First-principles data

We ran DFT-r2SCAN on Mg3PN (Pm-3m) and found that its net magnetization is 0.00 Bohr magnetons per atom.

We ran DFT-r2SCAN on InZr2Hf2 (P2_1/m) and found that its net magnetization is 0.00 Bohr magnetons per atom.

When Ir3Ge7-type Mo3Sb7 is calculated with DFT-r2SCAN, the net magnetization is 0.00 Bohr magnetons per atom.

When CoZnSe2 (P3m1) is calculated with DFT-r2SCAN, the net magnetization is 0.00 Bohr magnetons per atom.

We ran DFT-PBE on LuSI (Pmmn) and found that its net magnetization is 0.00 Bohr magnetons per atom.

When Y2CaNaF9 (P6_3) is calculated with r2SCAN0, the net magnetization is 0.00 Bohr magnetons per atom.

We ran HSE06+D3 on NbNaSe2 (P6_3/mmc) and found that its net magnetization is 0.00 Bohr magnetons per atom.

When KHTeO4 (C2/c) is calculated with DFT-r2SCAN, the net magnetization is 0.00 Bohr magnetons per atom.

When CaTiVO5 (Pmn21) is calculated with DFT-r2SCAN, the net magnetization is 0.00 Bohr magnetons per atom.

We ran DFT-r2SCAN on CuPS (Pnma) and found that its net magnetization is 0.00 Bohr magnetons per atom.

When Mn3SbO6 (P1) is calculated with r2SCAN+rVV10 (remark: the magnetic order is undecided), the net magnetization is 0.00 Bohr magnetons per atom.

When AuRbF4 (I4/mcm) is calculated with PBE0, the net magnetization is 0.00 Bohr magnetons per atom.

When CoGd2Ge2 (C2/m) is calculated with DFT-r2SCAN, the net magnetization is 0.00 Bohr magnetons per atom.

We ran DFT-r2SCAN on AuRb (Fm-3m) and found that its net magnetization is 0.00 Bohr magnetons per atom.

We ran r2SCAN+rVV10 on PbCaCl4 (I4_1/amd) and found that its net magnetization is 0.00 Bohr magnetons per atom.

When TiFe3Ba4O12 (Cm) is calculated with DFT-r2SCAN, the net magnetization is 0.00 Bohr magnetons per atom.